[PET-OMAD-S (machine-learned potential)] AuInSe2 [R-3m] (remark: without LO-TO splitting): highest optical phonon frequency at Γ = 256 cm-1